Simulation summary

the Boltzmann equation for a metal (on r2SCAN's electron-phonon coupling, with PBEsol's spin-orbit correction) predicts that the copper antimonide CuSb [#194] has a r2SCAN electron mean free path at room temperature, including any spin-orbit correction of 6.8 nm, a resistivity due to phonon scattering at room temperature, calculated with the r2SCAN functional and any correction for spin-orbit interaction of 14.67 uOhm cm, a line resistivity at 8 nm linewidth and 300 K (square cross-section, r2SCAN with any spin-orbit coupling correction) of 26.6 uOhm cm, a Drude momentum relaxation time of electrons at room temperature in r2SCAN, with any spin-orbit coupling correction included of 6.2 fs, a maximum-to-minimum directional resistivity ratio of 1.04 and an intrinsic (phonon-limited) resistivity along the easy transport direction at room temperature of 14.27 uOhm cm.
r2SCAN+U gives the rubidium iron oxide Rb3FeO3 [#12] a magnetic moment per atom of 0.00 μ_B/atom.
r2SCANh gives the tungsten molybdenum oxide WMo2O8 [#164] an enthalpy of formation of -2.01 eV atom⁻¹.
r2SCAN+U gives the sodium cobalt fluoride Na5Co3F12 [#2] an enthalpy of formation of -2.66 eV atom⁻¹.
HSE06+D3 predicts that ReTe2 [P-1] has a theoretical electronic band gap of 0.38 eV.
r2SCAN predicts that Nb4SiC2 [#63] has a crystallographic density Dx of 7.37 g/cm3, a ΔE vs. competing phases of 51 meV atom⁻¹, an atomization energy per atom of 7.17 eV atom⁻¹ and a total density of states (TDOS) at EF of 0.36 per eV per atom.
r2SCAN gives the (11-20) surface of Ni4Be3Si [R-3m] (no spin) a surface energy per unit area of 2.05 J m-2.
r2SCAN predicts that the magnesium mercury tin phosphide MgHgSn2P4 [#82] has a clamped-ion permittivity ε∞ computed with the r2SCAN functional of 10.59.
r2SCAN+rVV10 predicts that the magnesium cadmium zinc telluride MgCdZn2Te4 [#121] has a phononic thermal conductivity κph parallel to the crystallographic a axis at room temperature from the BTE at the r2SCAN level of 6.50 W/m·K, a component of the lattice thermal conductivity tensor along b at room temperature (DFT-r2SCAN, BTE) of 6.50 W/m·K, a κL,c(300 K) from DFT (r2SCAN) + phonon BTE of 5.77 W/m·K, a phonon mean free path at 50% cumulative lattice thermal conductivity at room temperature (BTE, r2SCAN) of 163.1 nm, an isotopically pure average lattice thermal conductivity at room temperature (r2SCAN, BTE) of 6.40 W/m·K and a four-phonon scattering fraction for heat-carrying modes at room temperature from the Boltzmann transport equation with r2SCAN of 19.9 %.
isotropic Eliashberg theory in r2SCAN gives Tm2Ni2Sn intermetallic [#127] a superconducting transition temperature from isotropic Eliashberg theory of 0.2 K.
Meep, on r2SCAN gives the calcium gold tin germanide Ca3Au7Sn2Ge2 [#44] a WGP extinction ratio at 248 nm of 19.1 dB and a pass-axis transmittance of the wire grid at 248 nm of 42 %.
an optimally tuned hybrid (PBE-based, with a spin-orbit correction) gives Ca2GeS4 [Pnma] a theoretical band gap indirectness (E_dir − Eg) from the optimally tuned hybrid of 0.08 eV.
HSE06, with a core hole predicts that LN-type ZnSnO3 has a difference between the highest and lowest site-resolved oxygen 1s binding energies in HSE06 of 0.00 eV.
r2SCAN predicts that Nb2N3 [Pnma] has a current spin polarization P (majority minus minority) of 0.00 %, a smallest principal plasma frequency of 1.68 eV, a maximum directional plasma frequency ωp,max of 3.54 eV, a ρ × λ of 25.2 10⁻¹⁶ Ω m², a product of bulk resistivity and mean free path along the most favourable axis of 13.8 10⁻¹⁶ Ω m² and a resistivity × electron MFP, worst axis of 61.9 10⁻¹⁶ Ω m².
PBEsol predicts that Co3Ni8 intermetallic [#12] has an average transport spin polarization P (phonon scattering only) of 93 %, a largest phonon-limited transport spin polarisation along any direction of 95 %, an abs(mean current spin polarization), e–ph scattering only of 93 % and an intrinsic (phonon-limited) resistivity along the easy transport direction at room temperature of 1.95 uOhm cm.
r2SCAN+rVV10 gives the (22-1) surface of cesium sodium zinc telluride CsNaZnTe2 [#15] a surface energy per unit area of 0.23 J m-2.